DFT results

Nb1 S6 W2 in No. 8 was studied in optB88-vdW (remark: doubtful: it includes the strain energy of another functional's geometry), where its enthalpy of formation equals -1.11 eV atom⁻¹.